Si(100)-(2×1), with one Br on each dimer atom, etch step (*Si)2SiBr2 + Br2(g) → (*Si)SiBr3 + *SiBr (Br2 breaking the Si-Si back bond; once the site has reacted with 1 Br2), 1.18 nm² cell; r2SCAN+rVV10 (remark: includes the strain of a crowded layer; one ligand starts as a bridge to another atom; other bonds change too); difference in zero-point vibrational energy between the product and the separated reactants: 0.01 eV
amorphous Hf2Si2O5N2 network, reaction Si-N + HF → Si-F + H-N of one molecule with one Si-N bond, one representative 1.7 Å bond, attacked Si coordinated by 2 O and 2 N, leaving N by 3 Si at 122° and 123° to that bond; r2SCAN+rVV10 (remark: a learned potential made the glass; the attacked bond doesn't fully break); ZPE correction to the reaction energy (from the gas-phase molecule and pristine glass): 0.13 eV
H-covered GaN(0001), with one Mg atom in the nearest like top site that isn't bonded to the site, reaction H* + H* → H2(g) (recombinative desorption) at two neighbouring top atoms (Ga-H and Ga-H), θ(H) = 3/4, in-plane cell area 1.05 nm²; r2SCAN+rVV10 (remark: other bonds change too; the surface rearranged as it relaxed); zero-point energy correction to the reaction energy to the separated products: -0.12 eV
amorphous SiO2 with 4.1 OH per nm², reaction O-H* + (O)2SiHCl* → (O)3SiH* + HCl (later ligand exchange; following O-H* + SiHCl3 → O-SiHCl2* + HCl and then O-H* + O-SiHCl2* → (O)2SiHCl* + HCl; the grafted Si is bonded to two O of the surface), 1.45 nm² cell; r2SCAN+rVV10 (remark: may be largely strain; one patch of a glass that a learned potential made); zero-point energy correction to the reaction energy to the separated products: -0.13 eV
bare monoclinic HfO2(001), etch step F2(g) → F (on 1 Hf and 1 O) + F (on 2 Hf) (F2 breaking its F-F bond), 1.06 nm² cell; r2SCAN+rVV10 (remark: the surface is metastable, as it has a lower form); difference in zero-point vibrational energy between the product and the separated reactants: 0.06 eV
amorphous Si3N4 with surface concentrations [F] = 4.3 nm⁻² and [NH] = 4.3 nm⁻², etch step (*N)3SiF + H2O(g) → (*N)2SiF(OH) + *NH (H2O breaking the Si-N back bond), Si site, starting coordination 1 F (1.58 Å) + 3 N (1.73, 1.77, 1.80 Å), rupture of the 1.80 Å bond, lateral cell area 1.16 nm²; r2SCAN+rVV10 (remark: its edge-sharing tetrahedra may be unusually reactive; one patch of a glass that a learned potential made; one site of one small amorphous model; the surface is metastable, as it has a lower form); zero-point energy difference, product minus isolated reactants: 0.10 eV
otherwise H-covered 3C-SiC(001)-2×1, reaction C2H2(g) → C2H2* (addition to dangling bonds; one C atom bonds to each site) at the two atoms of one dimer (bare Si and bare Si), 1.52 nm² simulation cell; r2SCAN+rVV10; zero-point vibrational contribution to the energy of reaction, with the separated reactants as the zero of energy and the product as the final state: 0.17 eV
(001)-oriented silicon with an otherwise bare 2×1 surface and rebonded SB step edges, reaction H* + H* → H2(g) (recombinative desorption) at the two atoms of the upper terrace's last dimer (Si-H and Ge-H), 4.73 nm² simulation cell; r2SCAN+rVV10 (remark: other bonds change too; the steps were kept buckled, though a level form with spins is lower in some methods); zero-point energy correction to the reaction energy to the separated products: -0.15 eV
Co(0001) with 7.1 Cl/nm² on the terrace, etch step *CoCl2 + *Cl → CoCl3(g) (the Co is an adatom, and takes Cl from the terrace), in-plane supercell area: 0.84 nm2; r2SCAN+rVV10 (remark: the open-shell product is less sure); zero-point correction to the reaction energy to the separated products: -0.03 eV
amorphous Si2N2O network, reaction Si-O + HF → Si-F + H-O of one molecule with one Si-O bond, site selected for a low-energy activated complex, Si–O distance 1.62 Å, first shell of 2 O and 2 N for the attacked Si and 2 Si for the leaving O, Si–O–Si = 94°; r2SCAN+rVV10 (remark: a learned potential made the glass; other bonds change too; the molecule splits at another bond first; the attacked bond doesn't fully break); ZPE correction to the reaction energy (from the gas-phase molecule and pristine glass): 0.11 eV
otherwise clean Si(001)-2×1 with one P atom in the nearest like top site not bonded to the site, reaction BH2* → BH* + H* (decomposition of an adsorbed fragment; the group's H moves to a surface Si atom that is three or more bonds from its site, and its B atom bonds to a surface Si atom that is two bonds from its site) at the two atoms of one dimer (Si-BH2 and Si-H), 2.36 nm² simulation cell; r2SCAN+rVV10 (remark: a bare dimer is flat rather than buckled in some state; the surface rearranged as it relaxed); change in the calculated reaction energy on including ZPE: 0.01 eV
bare WC(0001), ending in W, etch step ClF3(g) → Cl (on 3 W) + 3 F (each on 3 W) (ClF3 breaking its Cl-F bond), in-plane supercell area: 0.88 nm2; r2SCAN+rVV10; difference in zero-point vibrational energy between the product and the separated reactants: 0.02 eV
H-passivated Ge(001)-(2×1), reaction SiHSiH3(g) + H* → SiH2(SiH3)* (insertion in a surface bond) at a surface Ge atom, 2.56 nm² simulation cell; r2SCAN+rVV10 (remark: a structure isn't fully relaxed); zero-point vibrational contribution to the energy of reaction, with the separated reactants as the zero of energy and the product as the final state: 0.12 eV
clean Mo(110) surface, etch step Cl2(g) → 2 Cl (each on 3 Mo) (Cl2 breaking its Cl-Cl bond), in-plane supercell area: 1.12 nm2; r2SCAN+rVV10; difference in zero-point vibrational energy between the product and the separated reactants: 0.03 eV
hydrogenated amorphous silicon nitride (a-SiN:H, 20 at.% H, Si44N62H26 supercell), reaction Si-H + NH3 → Si-NH2 + H2 of one molecule with one Si-H bond, r(Si–H) = 1.49 Å, one bond selected for low E_product, attacked Si CN = 1 (H) + 3 (N), leaving H CN = 1 (Si); r2SCAN+rVV10 (remark: the glass is a bond-switching model; other bonds change too); ZPE correction to the reaction energy (relative to the free gas and the empty glass, by-product removed to the gas phase): -0.13 eV
amorphous Al2SiO5, reaction Al-O + HF → Al-F + H-O of one molecule with one Al-O bond, at one 1.75 Å bond picked as typical, with the attacked Al bonded to 4 O, and the leaving O to 3 Al at angles of 93° and 146° to the bond; r2SCAN+rVV10 (remark: a learned potential made the glass; other bonds change too); ZPE correction to the reaction energy (from the gas-phase molecule and pristine glass): 0.14 eV